crystal & case & theory & remark & quadrupole coupling C_Q of ¹⁷O [MHz] & field-gradient asymmetry η \\
\hline
a-InGaZnO₄ (cooling rate 270 K/ps) & O atom (bonded to 4 In; to 3 In without the defect; 2.78 Å from the defect) at an O vacancy holding two H (charge 0; as two H on metals; the missing O was bonded to 1 In, 1 Ga and 2 Zn; nearest metals Ga at 1.8 Å, Zn at 2.0 Å, In at 2.2 Å, Zn at 2.3 Å and In at 3.6 Å) & r²SCAN & such values missed their lab check; a learned potential made the glass & 3.12 & 0.46 \\